1. AlB2-type yttrium diboride: G₀W₀@r2SCAN inelastic lifetime τ of 2 eV electrons in the G0W0 approximation 4.8 fs, electron IMFP at 2 eV (G0W0) 4.2 nm, electron IMFP at 5 eV (G0W0) 2.2 nm, G0W0 quasiparticle lifetime of holes 2 eV below the Fermi level 4.6 fs, G0W0 hole inelastic mean free path at 2 eV 2.0 nm
2. cubic CuTi₃ (Pm3̄n, #223), start: r²SCAN: G₀W₀@r2SCAN inelastic lifetime τ of 2 eV electrons in the G0W0 approximation 3.2 fs, electron IMFP at 2 eV (G0W0) 1.0 nm, G0W0 quasiparticle lifetime of holes 2 eV below the Fermi level 2.2 fs, G0W0 hole inelastic mean free path at 2 eV 0.7 nm, electron IMFP at 5 eV (G0W0) 0.3 nm